DFT results

LaRu2NiGa4 in R-3m, (10-10) surface, 4.8 Å film by GGA-PBEsol → surface energy per unit area 1.50 J/m²
CaMgIn (001) in #129, 16.4 Å slab by r²SCAN → average nearest-neighbor distance 3.116 Å, vertical distance between the film's topmost and bottommost nuclei 13.82 Å, minimum distance between any two atoms 3.031 Å
Bi₂Sb₄Se₉ in #2 by PET-OMat-S+D3(BJ) (machine-learned potential) → ΔHf -0.32 eV per atom
MgSeO₃ (magnesium selenite) in #62 by HSE → calculated lowest direct bandgap 6.002 eV
NbW₃S₄Te₄ in #6, Fe_W center (next to 1 S), substitution level 1/6 by r²SCAN → electronic DOS in a window of about ±0.4 eV centered on the Fermi energy 0.308 states/eV per atom, spin polarization ratio near the Fermi energy 18.87 %, net spin magnetization integrated over the cell 1.543 μ_B, largest local spin magnetic moment μ_spin 2.497 μ_B
Ba₃In₂Ge₂ (100) in #71, 6.7 Å slab by HSE (remark: doubtful: it includes the strain energy of another functional's geometry) → surface energy per unit area 0.69 J/m²
In₃Ga₄AsSb₆ in #1, V_In⁰ center (site 2 of 3), 28-site supercell, all Δμ = 0 relative to the elemental phases by GGA-PBEsol (remark: doubtful) → ΔEf 2.15 eV
Sc₈C₃O in #166 by r²SCAN → electronic DOS in a window of about ±0.4 eV centered on the Fermi energy 0.595 states/eV per atom
TaPt₄ in #87 by PET-MAD-S 1.6 (machine-learned potential) → elastic constant C44 115.1 GPa, Voigt-Reuss-Hill Poisson ratio ν_VRH 0.315, longitudinal wave velocity of the polycrystalline aggregate 4.018 km s⁻¹, transverse wave speed cT in a polycrystalline solid 2.089 km s⁻¹, Debye temperature derived from elastic moduli 278.2 K
Au₂Al (110) in #36, 9.6 Å slab by AM05 → electronic DOS in a window of about ±0.2 eV centered on the Fermi energy 0.257 states/eV per atom
YAuO2 in R-3m by HSE → calculated largest energy gap near the Fermi level 3.613 eV, calculated ε(lowest unoccupied) − ε(highest occupied) 3.613 eV
Co2PtCu2 in Immm, (110) surface, 6.3 Å film by optPBE-vdW → net spin moment 0.71 Bohr magnetons per atom
Ru₂GeSi in #225, V_Si⁰ center, 32-site supercell, all Δμ = 0 relative to the elemental phases by MACE-MPA-0 (machine-learned potential) → ΔEf 1.37 eV
CuMnZrS₄ in #74, Te_S center (next to 1 Cu, 1 Mn and 2 Zr), substitution level 1/16 by HSE (remark: doubtful: it includes the strain energy of another functional's geometry) → substitutional energy 1.03 eV
InCl₃ (indium(III) chloride) in #12 by HSE06+D3 → Hill shear modulus 6.54 GPa, E_Hill 16.80 GPa, Voigt-Reuss-Hill Poisson ratio ν_VRH 0.285
rutile germania, Ru_Ge center, substitution level 1/16 by r²SCAN → net spin magnetization integrated over the cell 2 μ_B
Heusler TiFe₂Si (110), 4.0 Å slab by r2SCAN+rVV10 (remark: doubtful) → net spin moment 0.50 Bohr magnetons per atom
La₂InGe in #38 by r2SCAN+D3(BJ)-ATM → electronic DOS in a window of about ±0.2 eV centered on the Fermi energy 0.937 states/eV per atom, Fermi velocity averaged over the Fermi surface 2.385 10⁵ m/s
Ba₂AlSiP in #2, V_P⁰ center, 30-site supercell, all Δμ = 0 relative to the elemental phases by PET-MAD-S 1.6 (machine-learned potential) → ΔEf 2.53 eV
FeAl₅ in #51 by MACE-MPA-0 (machine-learned potential) → ΔHf -0.17 eV per atom
HfTa₅Mo₄ in #123 by GGA-PBEsol → lowest zone-center optical phonon frequency (negative if imaginary) 36.36 cm^-1
TaNb₂MoSe₈ in #25, Mo_Se⁰ center (site 4 of 4), 24-site supercell, all Δμ = 0 relative to the elemental phases by PET-MAD-S 1.6 (machine-learned potential) (remark: doubtful: it includes the strain energy of another functional's geometry) → ΔEf 4.45 eV
Ba₃HfFe₂O₉ in #164 by optPBE-vdW (remark: doubtful: the moment doesn't fit the electron count, so bands are partly filled on this k-mesh) → largest local spin magnetic moment μ_spin 2.991 μ_B
HfFeRhAl (110) in #216, 4.3 Å slab by GGA-PBEsol → electronic DOS in a window of about ±0.2 eV centered on the Fermi energy 0.981 states/eV per atom, spin polarization ratio near the Fermi energy -53.28 %, largest local spin magnetic moment μ_spin 1.326 μ_B